Computed values

Compound & Space group & Case & Theory & Remark & Result \\
\hline
rock-salt SnSb & - & at the r2SCAN equilibrium geometry & PBEsol + Boltzmann transport with a constant mean free path & the same calculation in r2SCAN missed its lab check; without dispersion, so weakly bound layers or chains may lie too far apart & ordinary low-field Hall coefficient R$_{H}$ at 295 K (negative for electrons) -0.254 ×10⁻¹⁰ m³/C \\
AlB2-type CaGa$_{2}$ & #191 & at the r2SCAN equilibrium geometry & HSE06 + Boltzmann transport with a constant relaxation time & the same calculation in r2SCAN missed its lab check on Hall coefficients for a constant mean free path; the lattice has imaginary phonons at 295 K in one or more functionals; a component's sign depends on the scattering that is assumed & ordinary low-field Hall coefficient R$_{H}$ for B ∥ a at 295 K (negative for electrons) -1.32 ×10⁻¹⁰ m³/C; ordinary weak-field Hall coefficient at 295 K with the field along the c axis (negative for electron-like carriers) 12.5 ×10⁻¹⁰ m³/C; ordinary Hall effect (OHE) coefficient averaged over orientations at 295 K (weak field, negative for electrons) 3.27 ×10⁻¹⁰ m³/C \\
YPd$_{2}$Si$_{2}$ & #139 & at the r2SCAN equilibrium geometry & PBEsol + Boltzmann transport with a constant mean free path & the same calculation in r2SCAN missed its lab check & ordinary low-field Hall coefficient R$_{H}$ for B ∥ a at 295 K (negative for electrons) 1.36 ×10⁻¹⁰ m³/C; ordinary weak-field Hall coefficient at 295 K with the field along the c axis (negative for electron-like carriers) -0.942 ×10⁻¹⁰ m³/C; ordinary Hall effect (OHE) coefficient averaged over orientations at 295 K (weak field, negative for electrons) 0.594 ×10⁻¹⁰ m³/C \\
Heusler YAg$_{2}$In & - & at the r2SCAN equilibrium geometry & LAK + Boltzmann transport with a constant relaxation time & the same calculation in r2SCAN missed its lab check on Hall coefficients for a constant mean free path; the mean Hall coefficient's sign depends on the scattering that is assumed & ordinary low-field Hall coefficient R$_{H}$ at 295 K (negative for electrons) -1.28 ×10⁻¹⁰ m³/C \\
Y$_{4}$C$_{5}$ & #55 & structure optimized with r2SCAN, axes chosen so that b > a > c & LAK + Boltzmann transport with a constant relaxation time & the same calculation in r2SCAN missed its lab check on Hall coefficients for a constant mean free path & ordinary low-field Hall coefficient R$_{H}$ for B ∥ a at 295 K (negative for electrons) -3.80 ×10⁻¹⁰ m³/C; ordinary R$_{H}$ (B ∥ b, B → 0, 295 K) -3.70 ×10⁻¹⁰ m³/C; ordinary weak-field Hall coefficient at 295 K with the field along the c axis (negative for electron-like carriers) 10.9 ×10⁻¹⁰ m³/C; ordinary Hall effect (OHE) coefficient averaged over orientations at 295 K (weak field, negative for electrons) 1.14 ×10⁻¹⁰ m³/C \\
C15 YIr2 & Fd-3m & r2SCAN structure & HSE06 + Boltzmann transport with a constant relaxation time & the same calculation in r2SCAN missed its lab check on Hall coefficients for a constant mean free path; the mean Hall coefficient's sign depends on the scattering that is assumed & ordinary low-field Hall coefficient R$_{H}$ at 295 K (negative for electrons) -2.12 ×10⁻¹⁰ m³/C \\
La2Zn5Sn & Cmcm & r2SCAN structure, axes a < c < b & HSE06 + Boltzmann transport with a constant mean free path & the same calculation in r2SCAN missed its lab check; the mean Hall coefficient's sign depends on the scattering that is assumed; so anisotropic that a polycrystal's value can lie far from the mean & ordinary low-field Hall coefficient R$_{H}$ for B ∥ a at 295 K (negative for electrons) -3.79 ×10⁻¹⁰ m³/C; ordinary R$_{H}$ (B ∥ b, B → 0, 295 K) 2.73 ×10⁻¹⁰ m³/C; ordinary weak-field Hall coefficient at 295 K with the field along the c axis (negative for electron-like carriers) 1.32 ×10⁻¹⁰ m³/C; ordinary Hall effect (OHE) coefficient averaged over orientations at 295 K (weak field, negative for electrons) 0.090 ×10⁻¹⁰ m³/C \\
Heusler LuPd2In & Fm-3m & r2SCAN structure & r2SCAN+SOC + Boltzmann transport with a constant relaxation time & the same calculation in r2SCAN missed its lab check on Hall coefficients for a constant mean free path; the mean Hall coefficient's sign depends on the scattering that is assumed & ordinary low-field Hall coefficient R$_{H}$ at 295 K (negative for electrons) 0.054 ×10⁻¹⁰ m³/C \\
Ni$_{2}$SnP & #62 & relaxed using the r2SCAN functional, b the shortest axis and a the longest & PBEsol + Boltzmann transport with a constant relaxation time & the same calculation in r2SCAN missed its lab check on Hall coefficients for a constant mean free path; so anisotropic that a polycrystal's value can lie far from the mean & ordinary low-field Hall coefficient R$_{H}$ for B ∥ a at 295 K (negative for electrons) 3.21 ×10⁻¹⁰ m³/C; ordinary R$_{H}$ (B ∥ b, B → 0, 295 K) -0.725 ×10⁻¹⁰ m³/C; ordinary weak-field Hall coefficient at 295 K with the field along the c axis (negative for electron-like carriers) 1.69 ×10⁻¹⁰ m³/C; ordinary Hall effect (OHE) coefficient averaged over orientations at 295 K (weak field, negative for electrons) 1.39 ×10⁻¹⁰ m³/C \\
Zr2Au & I4/mmm & r2SCAN structure & r2SCAN + Boltzmann transport with a constant mean free path & this method missed its lab check; the lattice has imaginary phonons at 295 K in one or more functionals & ordinary low-field Hall coefficient R$_{H}$ for B ∥ a at 295 K (negative for electrons) 4.98 ×10⁻¹⁰ m³/C; ordinary weak-field Hall coefficient at 295 K with the field along the c axis (negative for electron-like carriers) 0.807 ×10⁻¹⁰ m³/C; ordinary Hall effect (OHE) coefficient averaged over orientations at 295 K (weak field, negative for electrons) 3.59 ×10⁻¹⁰ m³/C \\
Fe$_{3}$Al$_{2}$Si$_{4}$ & #63 & r2SCAN-relaxed structure, a < c < b & r2SCAN + Boltzmann transport with a constant relaxation time & this method missed its lab check on Hall coefficients for a constant mean free path; so anisotropic that a polycrystal's value can lie far from the mean; numerically unsure, as it hardly conducts in one direction & ordinary low-field Hall coefficient R$_{H}$ for B ∥ a at 295 K (negative for electrons) 48.2 ×10⁻¹⁰ m³/C; ordinary R$_{H}$ (B ∥ b, B → 0, 295 K) 5.34 ×10⁻¹⁰ m³/C; ordinary weak-field Hall coefficient at 295 K with the field along the c axis (negative for electron-like carriers) 5.65 ×10⁻¹⁰ m³/C; ordinary Hall effect (OHE) coefficient averaged over orientations at 295 K (weak field, negative for electrons) 19.7 ×10⁻¹⁰ m³/C \\
Mo$_{3}$Re$_{2}$C & #213 & at the r2SCAN equilibrium geometry & HSE06 + Boltzmann transport with a constant mean free path & the same calculation in r2SCAN missed its lab check & ordinary low-field Hall coefficient R$_{H}$ at 295 K (negative for electrons) -0.925 ×10⁻¹⁰ m³/C \\
Y$_{2}$Ni$_{2}$In & #65 & structure optimized with r2SCAN, axes chosen so that b > a > c & HSE06 + Boltzmann transport with a constant relaxation time & the same calculation in r2SCAN missed its lab check on Hall coefficients for a constant mean free path; a component's sign depends on the scattering that is assumed; so anisotropic that a polycrystal's value can lie far from the mean & ordinary low-field Hall coefficient R$_{H}$ for B ∥ a at 295 K (negative for electrons) -3.21 ×10⁻¹⁰ m³/C; ordinary R$_{H}$ (B ∥ b, B → 0, 295 K) -0.650 ×10⁻¹⁰ m³/C; ordinary weak-field Hall coefficient at 295 K with the field along the c axis (negative for electron-like carriers) -1.49 ×10⁻¹⁰ m³/C; ordinary Hall effect (OHE) coefficient averaged over orientations at 295 K (weak field, negative for electrons) -1.78 ×10⁻¹⁰ m³/C \\
Li$_{4}$Ba$_{3}$Sn$_{8}$ & #12 & relaxed using the r2SCAN functional, b the shortest axis and a the longest & r2SCAN+SOC + Boltzmann transport with a constant relaxation time & the same calculation in r2SCAN missed its lab check on Hall coefficients for a constant mean free path; a component's sign depends on the scattering that is assumed; so anisotropic that a polycrystal's value can lie far from the mean & ordinary Hall effect (OHE) coefficient averaged over orientations at 295 K (weak field, negative for electrons) -11.0 ×10⁻¹⁰ m³/C \\
ScRh$_{6}$P$_{4}$ & #174 & at the r2SCAN equilibrium geometry & r2SCAN + Boltzmann transport with a constant relaxation time & this method missed its lab check on Hall coefficients for a constant mean free path; so anisotropic that a polycrystal's value can lie far from the mean & ordinary low-field Hall coefficient R$_{H}$ for B ∥ a at 295 K (negative for electrons) -9.32 ×10⁻¹⁰ m³/C; ordinary weak-field Hall coefficient at 295 K with the field along the c axis (negative for electron-like carriers) -4.45 ×10⁻¹⁰ m³/C; ordinary Hall effect (OHE) coefficient averaged over orientations at 295 K (weak field, negative for electrons) -7.69 ×10⁻¹⁰ m³/C \\
W$_{2}$B & #140 & at the r2SCAN equilibrium geometry & LAK + Boltzmann transport with a constant relaxation time & the same calculation in r2SCAN missed its lab check on Hall coefficients for a constant mean free path; the lattice has imaginary phonons at 295 K in one or more functionals & ordinary low-field Hall coefficient R$_{H}$ for B ∥ a at 295 K (negative for electrons) -3.31 ×10⁻¹⁰ m³/C; ordinary weak-field Hall coefficient at 295 K with the field along the c axis (negative for electron-like carriers) -2.85 ×10⁻¹⁰ m³/C; ordinary Hall effect (OHE) coefficient averaged over orientations at 295 K (weak field, negative for electrons) -3.15 ×10⁻¹⁰ m³/C \\